GGA-PBE predicts that As1 Ga2 In2 P1 Sb2 [P1, no. 1] has an enthalpy of mixing ΔH_mix from the C2 end members In2Ga2PAs3 and In2Ga2PSb3 of 3.671 meV atom⁻¹.

revPBE gives As2 Ga2 In2 P1 Sb1 [C2, no. 5] (remark: doubtful: it includes the strain energy of another functional's geometry) an enthalpy of mixing ΔH_mix from the C2 end members In2Ga2PAs3 and In2Ga2PSb3 of 6.424 meV atom⁻¹.